## the gas-phase reaction Be(NEtMe)2 → BeH(NEtMe) + MeN=CHMe
PBE0-D3(BJ) results
remark: not checked against measurements; the saddle lies below the separated products
single-step barrier height in enthalpy at 298 K: 155.5 kJ/mol
single-step entropy of the transition state relative to the reactants at 298 K and 1 bar: -5 J/(mol K)

## Ta in Im$\bar{3}$m, #229, freestanding [111]-oriented nanowire, 0.75 nm in diameter,, 7 atoms per repeat
PBEsol + non-self-consistent spin-orbit coupling on rescaled r²SCAN geometries results
remark: functionals differ widely on its moments
density of states at the Fermi level: 1.69 states/(eV atom)

## the reaction Ti(HI)(NH)I* → Ti(NH)I* + HI* on N/Ti-terminated TiN(100)
RPBE//rev-vdW-DF2 results
activation energy from the adsorbed reactant: 0.28 eV

## SiO* + * → O* + Si* on Ru(10$\bar{1}$1), with * a surface site
r²SCAN+rVV10//rev-vdW-DF2 results
remark: not checked against measurements
reaction energy relative to isolated adsorbed species, without coadsorbate interactions: -0.68 eV

## pristine iridium (111) substrate, Al atom (in AlCl2; bonded to 2 Cl, and to 3 Ir of the surface) of the adsorbed product of the step AlCl3 → AlCl2* + Cl*, coverage 0.98 per nm²
r²SCAN+rVV10 results
remark: the product may have lower forms
minimum Al–Cl bond length: 2.09 Å
longest Al–Cl bond length: 2.24 Å
shortest Al–Ir bond length to the surface: 2.47 Å
longest Al–Ir bond length to the surface: 2.98 Å
z coordinate relative to the highest non-hydrogen atom of the slab without adsorbate: 2.1 Å

## In-substituted wurtzite GaN (8.33% cation-site substitution), stress-free, one quasi-random Ga44In4N48 cell, lowest unconstrained path found for polarization reversal in 48 formula units
PBEsol results
remark: not checked against measurements
activation barrier for ferroelectric switching: 111.8 meV per formula unit

## adsorbed SiF$_{3}$I on Ni–Si-terminated NiSi(010) (lattice constants ordered b < a < c)
rev-vdW-DF2 results
remark: this method missed its lab check
adsorption energy E$_{ads}$ (negative = bound): -0.40 eV
formation energy relative to HF(g), SiH$_{4}$(g), HI(g) and H$_{2}$(g): -4.83 eV

## AgAuZn$_{2}$ in Fm$\bar{3}$m, #225
TASK results
remark: not checked against measurements
ballistic conductance per unit area across the (001) plane: 0.876 ×10¹⁵ S/m²
ballistic conductance per unit area across the (110) plane: 0.858 ×10¹⁵ S/m²
ballistic conductance per unit area across the (111) plane: 0.889 ×10¹⁵ S/m²
average Sharvin conductance per unit area over all plane orientations: 0.873 ×10¹⁵ S/m²

## Ca3Au in Pnma, r2SCAN structure, axes c < a < b
r2SCAN results
ballistic conductance per unit area across the (111) plane: 0.341 ×10¹⁵ S/m²

## TiRuP in P$\bar{6}$2m, #189, r2SCAN structure
PBEsol results
ballistic conductance per unit area across the (0001) plane: 0.784 ×10¹⁵ S/m²
ballistic conductance per unit area across the (10$\bar{1}$0) plane: 0.333 ×10¹⁵ S/m²
ballistic conductance per unit area across the (11$\bar{2}$0) plane: 0.333 ×10¹⁵ S/m²
ballistic conductance per unit area across the (10$\bar{1}$1) plane: 0.683 ×10¹⁵ S/m²

## amorphous oxide with a metal composition of In:Ga:Zn = 1:1:4, O atom (of a hydroxyl; neighbours Zn at 1.96 Å (which has 4 O), Zn at 2.01 Å (4 O), In at 2.36 Å (5 O); H at 0.980 Å; 0.98 Å from the defect) at interstitial H (charge +1; as a hydroxyl; nearest metals Zn at 2.3 Å, Zn at 2.4 Å, Zn at 2.5 Å, Zn at 2.6 Å and In at 2.7 Å), 1 eV broadening, energy scale calibrated to ZnO's measured peak
r²SCAN with a full core hole results
remark: such values missed their lab check; a learned potential made the glass
E$_{onset}$ (O K-edge, σ = 0.25 Mb): 533.92 eV
absorption-weighted mean photon energy ⟨E⟩ at the O K edge from 528 to 548 eV: 539.28 eV
O K-edge NEXAFS peak position (1st of 2): 537.1 eV
position of the 2nd of 2 oxygen K-edge absorption peaks: 544.6 eV

## clean GaN(000$\bar{1}$)-(2×2) with Ga adatoms, reaction HCl(g) → Cl* + H* (dissociative adsorption; Cl goes to the Ga adatom and H to the N rest atom) at an adatom and the nearest rest atom (bare Ga and bare N), 1.05 nm² cell
r²SCAN+rVV10 results
remark: this method missed its lab check on barriers; no saddle was found
E$_{a}$ from the start of the path: 0.00 eV

## alpha-Al2O3 in R-3c, interstitial As
DD-RSH-CAM results
remark: a lower state may be missing; the guest may have taken a host atom's site; this method missed its lab check
highest stable charge q: 5 e
lowest stable net charge: -3 e

## α-cristobalite SiO2(101) with 4.9 single silanols per nm², N atom (in C6H19N3Sb; bonded to 2 C and Sb; accepting an H bond from O) of reacted Sb(NMe2)3 (turned into C6H19N3Sb (with H from the slab, on O)), coverage 0.61 per nm²
r²SCAN ΔSCF on r²SCAN+rVV10 geometries results
remark: its lab check passed, but had no case like this; other products may be lower; less sure, as electrons probably drifted into a level that the hole pulls down
nitrogen 1s ionisation energy referred to the adsorbate-free surface's vacuum level after calibration against a single measured line: 404.09 eV

## polar orthorhombic (Pca21) ZrO$_{2}$ with Y on 3.12% of the cation sites and F on 1.56% of the anion sites, stress-free, one quasi-random Zr31YO63F cell, single domain, axis 1 the long one and 3 along the polarization as counted from fluorite
PBEsol results
remark: not checked against measurements
elastic stiffness constant C$_{11}$: 360 GPa
elastic stiffness constant C$_{22}$: 371 GPa
elastic stiffness constant C$_{33}$: 360 GPa
elastic stiffness constant C$_{23}$: 125 GPa
elastic stiffness constant C$_{13}$: 111 GPa
elastic stiffness constant C$_{12}$: 144 GPa

## lone hafnium (Hf) atom on free-standing monolayer h-BN with a six-atom vacancy (one ring) singly H-terminated at each of 6 rim atoms, at the transition state for passing through
r²SCAN+rVV10 results
nearest-neighbour Hf–B distance: 2.41 Å
energy required to deform the sheet: 2.89 eV